First-principles data

When Hf5In8Y (Cmmm) (small pair separation) is calculated with HSE06 (remark: doubtful: it includes the strain energy of another functional's geometry), the defect pairing energy (negative when pairing is favourable) is -0.190 eV.

We ran r²SCAN+rVV10 on AgMg7Si4 (Cm) (far configuration) (remark: doubtful: it includes the strain energy of another functional's geometry) and found that its defect pairing energy (negative when pairing is favourable) is 0.046 eV.

When I2PTa2Te7 (P1) (far configuration) is calculated with MACE-MPA-0+D3(BJ) (machine-learned potential) (remark: doubtful), the defect pairing energy (negative when pairing is favourable) is -0.167 eV.

We ran MACE-MPA-0 (machine-learned potential) on In2Ga5GeP2Sb6 (Cm) (middle pair) and found that its defect pairing energy (negative when pairing is favourable) is 0.000 eV.

When NbZn7Se8 (P-4m2) (far pair) is calculated with PET-OMat-S (machine-learned potential), the defect pairing energy (negative when pairing is favourable) is 0.119 eV.

We ran GAM on Al7Ru4Sb (P-1) (small pair separation) (remark: doubtful: it includes the strain energy of another functional's geometry) and found that its defect pairing energy (negative when pairing is favourable) is -0.165 eV.

When Mg3MnSc5Si6 (Amm2) (small pair separation) is calculated with HSE06 (remark: doubtful: it includes the strain energy of another functional's geometry), the defect pairing energy (negative when pairing is favourable) is -0.089 eV.

When BrNb2Pt2S7 (P3m1) (intermediate pair configuration) is calculated with HISS (remark: doubtful: it includes the strain energy of another functional's geometry), the defect pairing energy (negative when pairing is favourable) is 1.522 eV.

We ran PBEsol+D3(BJ) on As2Hg3S3Se10Zn12 (Cm) (far configuration) (remark: doubtful: it includes the strain energy of another functional's geometry) and found that its defect pairing energy (negative when pairing is favourable) is -0.276 eV.

We ran HISS on Ta9As2Te16 (P1) (close pair) (remark: doubtful: it includes the strain energy of another functional's geometry) and found that its defect pairing energy (negative when pairing is favourable) is 0.030 eV.

When Al11O18Rh (Cm) (small pair separation) is calculated with r²SCAN+rVV10, the defect pairing energy (negative when pairing is favourable) is 0.107 eV.

When In3TiGa5Sb9 (P1) (close pair) is calculated with PBEsol, the defect pairing energy (negative when pairing is favourable) is -0.059 eV.

We ran r²SCAN+SOC on Y3Ag3Al7Ge (P-1) (middle pair) (remark: doubtful: it includes the strain energy of another functional's geometry) and found that its defect pairing energy (negative when pairing is favourable) is -0.049 eV.

We ran r²SCAN+D3(BJ) on Al4Pd9Pt (P1) (far configuration) (remark: doubtful: it includes the strain energy of another functional's geometry) and found that its defect pairing energy (negative when pairing is favourable) is 0.162 eV.

We ran r²SCAN+SOC on Nb7ReRh8 (I4/mmm) (middle pair) (remark: doubtful: it includes the strain energy of another functional's geometry) and found that its defect pairing energy (negative when pairing is favourable) is 0.255 eV.

When Al9Cr16Si2 (Fmm2) (far configuration) is calculated with LDA (remark: doubtful: it includes the strain energy of another functional's geometry), the defect pairing energy (negative when pairing is favourable) is 0.099 eV.

When Fr6Ga8Sn (Cm) (far configuration) is calculated with PBEsol, the defect pairing energy (negative when pairing is favourable) is -0.034 eV.

When Ag5P2Se8Sn (P1) (small pair separation) is calculated with HSE06 (remark: doubtful: it includes the strain energy of another functional's geometry), the defect pairing energy (negative when pairing is favourable) is -0.145 eV.

When CdIn11Sc2Y2 (I4mm) (intermediate pair configuration) is calculated with MACE-MPA-0 (machine-learned potential), the defect pairing energy (negative when pairing is favourable) is -0.080 eV.

We ran SCAN+rVV10 on Cd7MgSe4Te4 (Cm) (intermediate pair configuration) (remark: doubtful: it includes the strain energy of another functional's geometry) and found that its defect pairing energy (negative when pairing is favourable) is 0.110 eV.

When Rh6S5SbSn6 (P-1) (intermediate pair configuration) is calculated with r2SCAN (remark: doubtful), the defect pairing energy (negative when pairing is favourable) is 0.183 eV.

We ran PBEsol on CdGa6N2P5 (Imm2) (small pair separation) (remark: doubtful) and found that its defect pairing energy (negative when pairing is favourable) is -0.439 eV.

When As4HgIn7P4 (P1) (far configuration) is calculated with r²SCAN+D3(BJ) (remark: doubtful: the cell, or its vacuum, may be too small for this result), the defect pairing energy (negative when pairing is favourable) is 0.071 eV.

When CdSe12Ta5 (Cm) (intermediate pair configuration) is calculated with HSE06+D3(BJ) (remark: doubtful: it includes the strain energy of another functional's geometry), the defect pairing energy (negative when pairing is favourable) is -0.144 eV.